Calculated properties

Formula  Symmetry  Functional  Result
tetragonal Fe₄Ni₃PtSi₁₆  P4/mmm, tetragonal  PBEsol  density 5.53 g/cm³; energy above competing phases 33 meV/atom; states at Fermi level 0.35 per eV per atom
cubic MnHf₂S₄  Fd-3m, cubic  r2SCAN  density 6.23 g/cm³; energy above competing phases 54 meV/atom; cohesive energy 5.49 eV/atom; states at Fermi level 0.51 per eV per atom